Computed values

Crystal & System & Functional & Remark & Mean cation Bader charge in cation layer 7 (counted from the polarization's positive face) [e] & Mean cation Bader charge in cation layer 8 (counted from the polarization's positive face) [e] \\
\hline
free-standing Hf0.5Zr0.5O2 slab (parent phase: polar orthorhombic Pca21, orientation: (101), cation layers: 8) & polar c axis, layer-by-layer Hf/Zr ordering, 1 adsorbed HCl per face per 37 Å² surface unit cell & r²SCAN+rVV10 & not checked against measurements; it may have no barrier to the lower form; only metastable & 2.66 & 2.62 \\